subsurface nitrogen occupying an interstitial position in Al-terminated RuAl(100) (most favorable subsurface site in the 2.15–4.3 Å depth range for the most weakly adsorbed atom at a coverage of 5.6 N atoms per nm² (4 per supercell), the rest left on the surface) was studied in rev-vdW-DF2, where its N height above the topmost atoms of the clean surface equals -4.23 Å, its distance between N and the closest Al atom equals 1.84 Å, its distance between N and the closest Ru atom equals 2.10 Å, its shortest distance from this nitrogen atom to another nitrogen atom of the layer equals 5.55 Å and its Bader charge on N equals -1.63 e.

Within rev-vdW-DF2, the transition state for N diffusion into Ru(0001) (1.7 nitrogen atoms nm⁻², on the path linking the energetically preferred surface and subsurface (to 2.15 Å depth) positions) is found to have a N height above the topmost atoms of the clean surface of -0.79 Å, a distance between N and the closest Ru atom of 1.80 Å and a Bader charge on N of -0.88 e.

Within rev-vdW-DF2, N in place of one Mo atom 1.2 Å below the Si-terminated hexagonal MoSi2(10-11) surface (N relaxes off the site) is found to have a N height above the topmost atoms of the clean surface of -0.20 Å, an off-centre displacement of the nitrogen atom of 2.33 Å, a distance between N and the closest Si atom of 1.79 Å, a Bader charge on N of -2.08 e and a largest atomic displacement in the host lattice of 0.65 Å.

a single N-for-Si substitution in the terminating Ni/Si plane of NiSi(010) (N relaxes to an off-site position, axes chosen so that b < a < c) was studied in rev-vdW-DF2 (remark: a host atom moved far off its site; metastable, as a structure with a displaced host atom lies lower), where its N height above the topmost atoms of the clean surface equals -0.03 Å, its off-centre displacement of the nitrogen atom equals 2.22 Å, its distance between N and the closest Si atom equals 1.72 Å, its distance between N and the closest Ni atom equals 1.80 Å, its Bader charge on N equals -1.40 e and its largest atomic displacement in the host lattice equals 1.24 Å.

a substitutional N impurity at a lattice site 2.2 Å beneath the (111) surface of Rh (N displaced from the lattice site after relaxation) was studied in rev-vdW-DF2, where its N height above the topmost atoms of the clean surface equals -0.90 Å, its off-centre displacement of the nitrogen atom equals 2.03 Å, its distance between N and the closest Rh atom equals 1.92 Å, its Bader charge on N equals -0.76 e and its largest atomic displacement in the host lattice equals 0.19 Å.

Within rev-vdW-DF2, an adatom of nitrogen on the (111)-oriented iridium surface (least tightly bound of 3 adsorbed N per cell (5.2 per nm²), on its energetically most favorable site, with the others kept on the surface) (remark: metastable, as a structure with two adatoms bonded lies lower) is found to have a N height above the topmost atoms of the clean surface of 1.21 Å, a distance between N and the closest Ir atom of 1.97 Å, a shortest distance from this nitrogen atom to another nitrogen atom of the layer of 4.73 Å and a Bader charge on N of -0.65 e.

Within rev-vdW-DF2, substitutional N at the Ti site 0.8 Å below the Si/Ti-terminated TiSi(210) surface (axes b < c < a, N relaxes off the site) is found to have a N height above the topmost atoms of the clean surface of -1.91 Å, an off-centre displacement of the nitrogen atom of 1.76 Å, a distance between N and the closest Si atom of 1.83 Å, a distance between N and the closest Ti atom of 1.96 Å, a Bader charge on N of -1.68 e and a largest atomic displacement in the host lattice of 0.37 Å.

Within rev-vdW-DF2, N substituting for one Si atom at a depth of 4.2 Å in Si-terminated TaSi₂(10-12) (N displaced from the lattice site after relaxation) is found to have a N height above the topmost atoms of the clean surface of -3.16 Å, an off-centre displacement of the nitrogen atom of 1.24 Å, a distance between N and the closest Si atom of 1.82 Å, a distance between N and the closest Ta atom of 1.96 Å, a Bader charge on N of -1.62 e and a largest atomic displacement in the host lattice of 0.21 Å.

Within rev-vdW-DF2, subsurface nitrogen occupying an interstitial position in Al-terminated Al₃Ta(110) (areal nitrogen concentration 1.4 nm⁻², lowest-energy configuration with the atom 2.15–4.3 Å below the surface) is found to have a N height above the topmost atoms of the clean surface of -3.91 Å, a distance between N and the closest Al atom of 1.98 Å, a distance between N and the closest Ta atom of 2.09 Å and a Bader charge on N of -2.52 e.

Within rev-vdW-DF2, N incorporated interstitially just under the mixed Al–Ni termination of NiAl(110) (1.4 N/nm², most stable site at depth ≤ 2.15 Å) is found to have a N height above the topmost atoms of the clean surface of -0.77 Å, a distance between N and the closest Al atom of 1.84 Å, a distance between N and the closest Ni atom of 1.96 Å and a Bader charge on N of -1.76 e.

Within rev-vdW-DF2, N in place of one Si atom 0.6 Å below the Si-terminated C54-TiSi2(111) surface (axes a < b < c, N relaxes off the site) (remark: the clean surface is partly reconstructed; metastable, as a structure with a displaced host atom lies lower) is found to have a N height above the topmost atoms of the clean surface of -0.35 Å, an off-centre displacement of the nitrogen atom of 1.16 Å, a distance between N and the closest Si atom of 1.75 Å, a distance between N and the closest Ti atom of 1.88 Å, a Bader charge on N of -1.62 e and a largest atomic displacement in the host lattice of 0.91 Å.

N* on Al/Sc-terminated Al₃Sc(111) (N areal density 1.1 nm⁻², minimum-energy site) was studied in rev-vdW-DF2, where its N height above the topmost atoms of the clean surface equals 0.73 Å, its distance between N and the closest Al atom equals 1.83 Å, its distance between N and the closest Sc atom equals 1.97 Å and its Bader charge on N equals -2.05 e.

Within rev-vdW-DF2, the IrSi(011) slab with one N atom substituted at the Ir site 0.8 Å below its Si-terminated surface (N relaxes to an off-site position, axes chosen so that b < a < c) (remark: run without spin, though it may be magnetic) is found to have a N height above the topmost atoms of the clean surface of -0.28 Å, an off-centre displacement of the nitrogen atom of 1.42 Å, a distance between N and the closest Si atom of 1.74 Å, a distance between N and the closest Ir atom of 2.01 Å, a Bader charge on N of -1.74 e and a largest atomic displacement in the host lattice of 0.32 Å.